Crystal & Space group & Theory & Frequency of the lowest Γ-point optical mode (negative values denote imaginary frequencies) [cm-1] \\
\hline
tetragonal AgCaLaY & P4mm, No. 99 & PBEsol & 68.09 \\